Task: estimate the PBEsol result for RhIr₂Mg₃Si₃ [P6̄2m, No. 189].
Answer: elastic constant C33 151.7 GPa, elastic constant C44 82.27 GPa, Poisson's ratio (Hill average) 0.314, longitudinal speed of sound in a polycrystal 5.363 km/s, transverse speed of sound in a polycrystal 2.794 km/s and elastic Debye temperature 381.2 K